When Rb (I4/mmm) is calculated with r2SCAN meta-GGA, the lattice constant a is 5.848 Å, the lattice constant c is 5.553 Å, the density is 1.495 g/cm³, the mean distance to the nearest neighbour is 4.981 Å and the shortest distance between two atoms is 4.981 Å. In the lab, Rb (Im-3m) shows a density of 1.53 g/cm³ (at STP).
When Nb6Al7 (R-3m) is calculated with r2SCAN+rVV10, the density of states within about 0.4 eV of the Fermi level is 0.565 states/eV per atom.